crystal & space group & method & electron mean free path λ (300 K) [nm] \\
\hline
SrRuBH & P4/nmm, no. 129 & phonons alone in PBEsol, at 300 K & 4.7 \\